DFT results

compound; space group; system; theory; remark; result
L12 Pt3In; -; (111)-plane biaxial strain: +1.6%, cell clamped out of plane; r²SCAN; -; "density of electronic states g(E) within roughly 0.2 eV on either side of the Fermi level 0.747 states/eV per atom; Fermi-surface average of v_F 4.068 10⁵ m/s; strain energy per atom 12.04 meV per atom; average in-plane stress (tensile positive) 7.048 GPa"
Nb4N5; I4/m, no. 87; under uniaxial strain of -0.75% in the [100] direction; LDA; -; density of electronic states g(E) within roughly 0.2 eV on either side of the Fermi level 0.214 states/eV per atom
LaZn; Pm-3m, no. 221; -; GGA-PBEsol; -; "density of electronic states g(E) within roughly 0.2 eV on either side of the Fermi level 1.013 states/eV per atom; Fermi-surface average of v_F 4.253 10⁵ m/s; Hill-averaged shear modulus G_H 26.86 GPa; VRH Young's modulus 68.99 GPa; elastic constant C11 73.63 GPa; elastic constant C12 43.11 GPa"
Ta5Rh; P4/mmm; -2% biaxial strain in the (001) plane; HSE12; -; "density of electronic states g(E) within roughly 0.2 eV on either side of the Fermi level 0.545 states/eV per atom; average in-plane stress (tensile positive) -6.261 GPa"
YNi4Al; Cmmm; -; r²SCAN; -; "density of electronic states g(E) within roughly 0.2 eV on either side of the Fermi level 0.526 states/eV per atom; orientation-averaged ρλ product 14.13 10⁻¹⁶ Ω m²"
Y3NbRu4; P4/mmm, no. 123; -; WC; doubtful; density of electronic states g(E) within roughly 0.2 eV on either side of the Fermi level 0.464 states/eV per atom
Au5Si; P-62m, no. 189; -; WC; -; density of electronic states g(E) within roughly 0.2 eV on either side of the Fermi level 0.339 states/eV per atom
Cu3Cd; Pm-3m; -; WC; -; density of electronic states g(E) within roughly 0.2 eV on either side of the Fermi level 0.291 states/eV per atom
ordered Mo0.25W0.75; Immm, no. 71; ε_biax = +1% in the (010) plane; SCAN+rVV10; -; "density of electronic states g(E) within roughly 0.2 eV on either side of the Fermi level 0.451 states/eV per atom; Fermi-surface average of v_F 7.747 10⁵ m/s; strain energy per atom 4.844 meV per atom; average in-plane stress (tensile positive) 5.200 GPa"
L12 PtPd3; Pm-3m, no. 221; ε_biax = -2% in the (001) plane; GGA-PBEsol; -; "density of electronic states g(E) within roughly 0.2 eV on either side of the Fermi level 1.833 states/eV per atom; strain energy per atom 8.091 meV per atom; average in-plane stress (tensile positive) -4.757 GPa"
SrAg2GaAl; Imm2, no. 44; constrained to the SrAg2GaSn lattice; r²SCAN; -; "density of electronic states g(E) within roughly 0.2 eV on either side of the Fermi level 0.420 states/eV per atom; unscreened plasma energy averaged over polarisation directions 5.146 eV; orientation-averaged ρλ product 15.65 10⁻¹⁶ Ω m²"
Ru2TiCN2; I4/mmm, no. 139; constrained to the Hf2TiCN2 lattice; LAK; -; "density of electronic states g(E) within roughly 0.2 eV on either side of the Fermi level 0.767 states/eV per atom; degree of spin polarisation around E_F -68.94 %; largest atomic spin magnetic moment 1.182 μB"
YPtP; P-6m2, no. 187; -; HSE; -; "density of electronic states g(E) within roughly 0.2 eV on either side of the Fermi level 0.316 states/eV per atom; Fermi-surface average of v_F 6.184 10⁵ m/s"
ScZrN; P-6m2; +1.5% biaxial strain in the (11-20) plane, other dimensions held; r2SCAN+SOC; -; "density of electronic states g(E) within roughly 0.2 eV on either side of the Fermi level 0.342 states/eV per atom; strain energy per atom 6.437 meV per atom; average in-plane stress (tensile positive) 4.199 GPa"
beta-Nb2N; -; -; r²SCAN; -; density of electronic states g(E) within roughly 0.2 eV on either side of the Fermi level 0.377 states/eV per atom
TiGe2; I4/mmm; on the lattice of MoGe2; GGA-PBEsol; -; "density of electronic states g(E) within roughly 0.2 eV on either side of the Fermi level 0.866 states/eV per atom; Fermi-surface average of v_F 4.323 10⁵ m/s"